crystal	space group	system	method	remark	result
RbK₂Cu₃As₂	R-3m, No. 166	P_As center, site fraction 1/8	DFT-HSE06	-	theoretical largest energy gap near the Fermi level 2.066 eV; theoretical energy gap between occupied and unoccupied states 2.066 eV
Cr₄AlTe₈	F-43m, No. 216	(001) face, 11.1 Å slab	DFT-PBEsol	-	net magnetic moment μ 0.84 μB per atom
CaO (quicklime)	-	Re_Ca center, site fraction 1/16	DFT-PBEsol	-	net spin magnetisation per cell 1 μB
Cs₂PbF₆	P-3m1, No. 164	(11-20) face, 12.8 Å slab	GAM	doubtful: it includes the strain energy of another functional's geometry	surface energy per unit area 0.26 J/m2
ScBiFe₂O₆	Amm2, No. 38	neutral Sc_Fe center, supercell of 30 atoms	DFT (LDA)	not the ground state	net spin magnetisation per cell 25 μB; largest atomic spin magnetic moment 3.873 μB
Y₂PtAl	P4/mmm, No. 123	(110) face, 12.5 Å slab	r²SCAN+D3(BJ)+SOC	-	surface energy per unit area 1.45 J/m2
1T-niobium disulphide	P-3m1, No. 164	Se_S center, site fraction 1/18	GFN1-xTB (tight binding)	doubtful: it relaxed to a cell whose proportions differ from the given one's by over 8%	N(E) within ~0.4 eV of EF 0.906 states/eV per atom
Mg2La8In	C2/m	(001) surface, 7.6 Å film	DFT-HSE06	doubtful: it includes the strain energy of another functional's geometry	surface energy per unit area 0.92 J/m2
β-cobalt pyroarsenate	-	(110) face, 14.9 Å slab	DFT-r2SCAN	-	largest atomic spin magnetic moment 2.674 μB
TaRh2Al	P4/mmm	(110) surface, 10.2 Å film	DFT-HSE06	-	N(E) within ~0.2 eV of EF 0.473 states/eV per atom
Mo₂CrPtN	P4/mmm, No. 123	neutral Cr_Mo center, supercell of 30 atoms	PBEsol+DMFT	-	largest long-lived d-shell local moment in the paramagnetic state 2.680 μB; largest equal-time local magnetic moment of any d shell 3.151 μB
Hf₃PtSe₈	C2/m, No. 12	neutral V_Hf center (site 1 of 2), 36-atom cell, μi = μi(pure element)	r²SCAN+D3(BJ)	-	energy of formation 7.04 eV
EuCoRuSi₂	I-4m2, No. 119	-	DFT-r2SCAN	-	ν_VRH 0.206; polycrystalline longitudinal sound velocity 5.462 km/s; shear sound speed (polycrystalline) 3.323 km/s; Debye temperature derived from elastic moduli 430.3 K
La₃PbC	R-3m, No. 166	Bi_Pb center, site fraction 1/7	DFT-HSE06	doubtful: it includes the strain energy of another functional's geometry	substitutional energy -0.34 eV
Sc₂In₃AlN₆	P31m, No. 157	As_N center (next to 3 In and 1 Sc), site fraction 1/18	MS2	-	theoretical largest energy gap near the Fermi level 0.932 eV; theoretical energy gap between occupied and unoccupied states 0.932 eV
SnHfSrRaO6	F-43m	Y-for-Ra substitution, sublattice concentration 1/4	DFT-HSE06	-	theoretical largest energy gap near the Fermi level 5.280 eV; theoretical energy gap between occupied and unoccupied states 0.000 eV